When RbAgTe (space group P63/mmc, no. 194) (at the lattice parameters of CsAgTe) is calculated with r2SCANh, the calculated band gap is 1.1 eV. When AlPS4 (space group I222) is calculated with GW (G0W0 from r2SCAN), the calculated band gap is 4.5 eV. We ran DFT-HSE06 on Ti2Nb2N3 (space group I4/mmm) (on the lattice of Ti2Mo2N3) and found that its calculated band gap is 0.0 eV. When ordered Si0.5Ge0.5 (space group P63mc, no. 186) is calculated with revTPSS, the calculated band gap is 0.5 eV. When Si0.5Ge0.5 (alloy, amorphous) is measured, the optical gap is 1.45 eV (film, hydrogenated a-Si,Ge:H, about 50 at.% Ge, glow discharge, Tauc plot). When B4 ZnO ((10-10)-plane biaxial strain: -2.25%, cell clamped out of plane) is calculated with AM05, the calculated band gap is 0.8 eV. When unstrained ZnO (wurtzite, P63mc) is measured, the band gap is 3.37 eV (bulk). When NbIrGa (space group P-62m, no. 189) is calculated with DFT-HSE06, the calculated band gap is 0.0 eV. When Na2ThSnS4 (space group P2/m, no. 10) is calculated with r2SCAN+SOC, the calculated band gap is 1.5 eV. We ran DFT-r2SCAN on SrNiMnZn (space group R3m, no. 160) and found that its calculated band gap is 0.0 eV. We ran MGGAC on SrMg2N2 (space group P-3m1, no. 164) ((0001)-plane biaxial strain: +2%, cell clamped out of plane) and found that its calculated band gap is 2.6 eV. We ran SCAN+rVV10 on HfIrAgSn (space group I-4m2) and found that its calculated band gap is 0.2 eV. When SrYZn2Ga2 (space group P-3m1) is calculated with r2SCAN+rVV10, the calculated band gap is 0.0 eV. We ran DD-RSH-CAM+SOC on Mg2Al2S3Te2 (space group P-3m1, no. 164) (4.5 GPa) and found that its calculated band gap is 2.7 eV.